Computed values

With PBEsol on r2SCAN+rVV10 geometries, we obtain for a substrate-free HfO2 film 6 cation layers thick, cut parallel to the (100) plane of the monoclinic P21/c crystal (with 1 × (O added as a peroxide) on each face per 27 Å² cell) (remark: not checked against measurements) an E_surf (mean of both faces, relative to the crystal and free O2 at 0 K) of 2.02 J m-2, a relative energy (references: bulk monoclinic P21/c and free O2, 0 K) of 572.5 meV per cation, an energy to add oxygen from O2 to the adsorbate-free film as peroxide, per added atom (negative if downhill) of 0.353 eV and an absolute vacuum-level difference between the two surfaces of 0.87 eV.
Calculations on gaseous IrH(PF3)4 (name: hydridotetrakis(trifluorophosphine)iridium) with B2GP-PLYP-D3(BJ)//ωB97X-D3(BJ) (remark: not checked against measurements) yield a vertical ionization potential of 9.61 eV, an adiabatic ionization potential of 8.36 eV, an EA (adiabatic) of 0.81 eV and a vertical photodetachment energy of the anion of 3.83 eV.
Calculations on a Pt_i center in quartz (SiO2) (P3221) (net spin 1 μB at charge -1 and 0 μB at charge -2, in a metastable form at charge -1) with DD-r2SCAN (remark: one charge is never the lowest (negative U); such values missed their lab check) yield a classical (Franck-Condon) emission energy for radiative electron capture at charge -1 of 3.26 eV, a vertical photoionisation energy for electron release from charge state -2 of 5.36 eV, a vertical photoluminescence energy for hole capture at charge -2 of 5.22 eV and an E_abs for hole photoemission to the valence band from q = -1 (vertical) of 7.32 eV.
Calculations on a He_i center in Ir (Fm-3m) (another low site, He next to 3 Ir, 1.62 Å from the nearest ideal Ir site) with r2SCAN+rVV10 on rescaled r2SCAN geometries (remark: not checked against measurements) yield an energy relative to the most stable r2SCAN site (He with 4 Ir neighbors) excluding zero-point energy of 0.02 eV.
Calculations on tetrakis(ethylmethylamido)hafnium adsorbed on a full inhibitor layer of acetic acid (bound by AcOH → C2H3O2* + ½ H2; 7.4 per nm²), less one molecule per cell, on bare W(110) (1.48 nm² cell) with rev-vdW-DF2//r2SCAN+rVV10 (remark: not checked against measurements) yield an adsorption energy of the intact molecule, negative when bound of -0.49 eV.
With ωB97X-D3(BJ), we obtain for gaseous HfCl4(thf)⁺ (doublet, cation of: tetrachloro(tetrahydrofuran)hafnium) a shortest central atom–ligand distance d(Hf–Cl) of 2.292 Å, a longest centre–ligand distance r_max(Hf–Cl) of 2.470 Å, a Hf–O separation of 2.115 Å, a min ∠Cl-Hf-Cl of 63 degrees, a maximum bond angle θ(Cl-Hf-Cl) of 123 degrees and a Cl-Hf-O bond angle (min.) of 86 degrees.
Calculations on gaseous MnOCl (name: chlorooxomanganese) with binary-encounter-Bethe (BEB) theory on Hartree-Fock orbitals with an ωB97M-V threshold (remark: not checked against measurements; its ionization threshold is unsure; Hartree-Fock's electronic state may differ from DFT's; spin-contaminated) yield a maximum total EI cross section of 7.40 Å² and an electron energy at the peak of the ionisation cross section of 84 eV.
With DFT (r2SCAN), we obtain for a Ti_Al center in L12 Al3Sc (Pm-3m) (remark: not checked against measurements) a dE_f/dε for uniaxial stress ∥ [100] (ε > 0 in tension, max. over orientations) of -8 meV/%.
With DFT (r2SCAN), we obtain for Ge-substituted β-Ga2O3 (C2/m, Ge on Ga sites, Ge/(Ge+Ga) = 8.33 at.%, 3.2×10²¹ cm⁻³) (periodic array of neutral dopants, site beside 4 O, at the undoped r2SCAN lattice, a competing form, moved to the site beside 6 O, site symmetry m) (remark: not checked against measurements) an energy relative to the preferred form with site symmetry m of 0.08 eV, a ⟨dNN⟩ around Ge of 1.947 Å, a smallest first-neighbour distance around germanium of 1.893 Å, a largest distance from Ge to a nearest neighbor of 2.012 Å and an off-site displacement of the germanium atom of 0.01 Å.
With r2SCAN on r2SCAN+rVV10 geometries, we obtain for a surface Rh atom (bonded to H and 9 Rh; 0.1 Å above the adsorbate-free surface's top heavy atom) beside intact adsorbed SiMe3(NHSiMe3) on pristine Rh(111) (coverage 1.01 per nm²) (remark: at best metastable, as a reacted form is lower) an initial-state Bader charge of Rh (no core hole) of 0.01 e and a Bader atomic charge q(Rh) in the core-hole final state, hole charge counted of -0.10 e.
Calculations on a Zn atom (bonded to 4 O; 3.67 Å from the defect) at interstitial H (charge -1; as H on metal; nearest metals Zn at 1.7 Å, In at 1.9 Å, Zn at 2.6 Å, Zn at 2.8 Å and Zn at 3.2 Å) in non-crystalline In-Zn oxide of metal composition In:Zn = 1:3 with DFT (r2SCAN) (remark: not checked against measurements; a learned potential made the glass; usually not the lowest form at this charge; without the cell's charged background, about 0.2 eV higher per unit of positive charge; with the core hole its sign may differ) yield a Zn 1s binding energy shift in the initial-state approximation, relative to the Zn mean in the pristine film of -0.38 eV and an initial-state contribution to the Zn 1s binding energy shift, referenced to the same atom with no defect present of 0.00 eV.
With r2SCAN+rVV10, we obtain for a Co adatom on Ag(111) a nearest-neighbor Ag distance at the lowest-energy site of 2.56 Å, a vertical distance above the outermost atom of the clean surface, at the minimum-energy site of 1.89 Å, a Bader charge at the most stable site of 0.21 e, an adatom local spin magnetic moment, magnitude, by Hirshfeld analysis at the energetically most favourable site of 2.14 Bohr magnetons and an energy of the hcp hollow relative to the fcc hollow of 0.004 eV.